Simulation summary

- NiAl, film with its surfaces parallel to the (001) planes, film thickness ~10 Å, plane indexed on the ordered lattice: DFT (LDA) work function 4.0 eV
- TaW in Cmmm, (010) surface, 13.9-Å-thick slab: DFT (PBEsol) work function 4.9 eV
- IrPd2NiGe2 in P-4m2, (001) surface, 6.4 Å film: DFT (LDA) work function 4.9 eV
- AgBiPCl in R3m, isolated sheet, 2L: rev-vdW-DF2 (remark: doubtful) work function 3.8 eV